formula, space group, method, transverse speed of sound in a polycrystal [km/s], elastic Debye temperature [K]
FeCo3, I4/mmm, PBEsol, 3.311, 501.4